{"formula": "a-SiO2 functionalized with OH at 4.1 groups/nm²", "case": "C atom (in C5H15N2Si; bonded to 3 H and Si) of the adsorbed product of the step O-H* + SiMe2(NMe2)2 → O-SiMe(NMe2)2* + CH4, adsorption density 0.69 nm⁻²", "xc": "PBEsol ΔSCF on r2SCAN+rVV10 geometries", "remark": "not checked against measurements; one small patch, and a learned potential made the glass; the surface is metastable, as it has a lower form; the product may have lower forms", "core-level C 1s binding-energy shift (relative to C bonded to 3 H and Si in gaseous SiMe2(NMe2)2) [eV]": 0.42}
{"formula": "bare Ru(0001)", "case": "C atom (in C4H10AlO; bonded to 3 H and Al) of reacted AlMe2(OiPr) (split into C4H10AlO (on Ru) and CH3 (on Ru)), coverage 0.99 per nm²", "xc": "PBEsol ΔSCF on r2SCAN+rVV10 geometries", "remark": "not checked against measurements; other products may be lower", "core-level C 1s binding-energy shift (relative to C bonded to 3 H and Al in gaseous AlMe2(OiPr), after adding the adsorbate-free surface's work function) [eV]": -1.14}
{"formula": "(0001)-oriented α-Al2O3 with its surface hydroxylated to 15.3 bridging OH per nm²", "case": "C atom (in C8H8O2Ru; bonded to 2 H and 2 C; one of 2 alike) of the adsorbed product of the step Ru(chd)(CO)3 → Ru(chd)(CO)2* + CO (chd = 1,3-cyclohexadiene), adsorption density 0.73 nm⁻²", "xc": "r2SCAN ΔSCF on r2SCAN+rVV10 geometries", "remark": "not checked against measurements; the product may have lower forms", "core-level C 1s binding-energy shift (relative to C bonded to 2 H and 2 C in gaseous Ru(chd)(CO)3) [eV]": -1.37, "initial-state part of the C 1s shift (relative to C bonded to 2 H and 2 C in gaseous Ru(chd)(CO)3) [eV]": -0.72, "final-state (screening) part of the C 1s shift (relative to C bonded to 2 H and 2 C in gaseous Ru(chd)(CO)3) [eV]": -0.65}
{"formula": "bare Si(100), with buckled dimers (p(2×2))", "case": "C atom (in C4H13N2Si; bonded to 3 H and N; C-N 1.49 Å; one of 3 alike) of reacted SiH(NMe2)3 (split into C4H13N2Si (on Si) and C2H6N (on Si)), coverage 0.85 per nm²", "xc": "HSE06 ΔSCF on r2SCAN+rVV10 geometries", "remark": "not checked against measurements; other products may be lower", "core-level C 1s binding-energy shift (relative to C bonded to 3 H and N in gaseous SiH(NMe2)3) [eV]": 0.34}
{"formula": "Mo(110), with half a layer of O in threefold hollows (2×1)", "case": "C atom (in CH3O3S; bonded to 3 H and S) of reacted MeSO3H (split into CH3O3S (on Mo) and H (on O)), coverage 0.89 per nm²", "xc": "RPBE ΔSCF on r2SCAN+rVV10 geometries", "remark": "not checked against measurements; other products may be lower; the hole is probably overscreened in this small cell", "core-level C 1s binding-energy shift (relative to C bonded to 3 H and S in gaseous MeSO3H, after adding the adsorbate-free surface's work function) [eV]": -0.92}
{"formula": "clean (-111) face of HfO2 in the monoclinic phase", "case": "C atom (in C6H16NSi; bonded to H, N and 2 C; one of 2 alike) of reacted SiH3(NiPr2) (split into C6H16NSi (on O) and H (on Hf)), adsorption density 0.76 nm⁻²", "xc": "PBEsol ΔSCF on r2SCAN+rVV10 geometries", "remark": "not checked against measurements; other products may be lower", "core-level C 1s binding-energy shift (relative to C bonded to H, N and 2 C in gaseous SiH3(NiPr2)) [eV]": -0.33}